Calculated properties

We ran DFT-r2SCAN on MgZnO2 (Pmc21) with Si on 3.12% of the Mg sites (6.6×10²⁰ cm⁻³) (ordered alloy, periodic array of neutral dopants, at the undoped r2SCAN lattice, site symmetry m) (remark: not checked against measurements) and found that its interatomic distance from Si averaged over its first nearest neighbors (1NN) is 1.665 Å, its shortest distance from Si to an atom in its first coordination shell is 1.664 Å, its maximum Si–ligand bond length is 1.666 Å, its Si displacement from the substitutional site is 0.04 Å and its average bond length of the replaced host atom before doping is 1.964 Å.

We ran DFT-r2SCAN on silicon-doped P6₃mc InN with 2.78% substitution on the indium sublattice (8.9×10²⁰ dopant atoms/cm³) (periodic dopant array, charge state q = 0, cell fixed to the undoped r2SCAN lattice, local symmetry 3m) (remark: not checked against measurements) and found that its interatomic distance from Si averaged over its first nearest neighbors (1NN) is 1.813 Å, its shortest distance from Si to an atom in its first coordination shell is 1.805 Å, its maximum Si–ligand bond length is 1.816 Å, its Si displacement from the substitutional site is 0.01 Å and its average bond length of the replaced host atom before doping is 2.163 Å.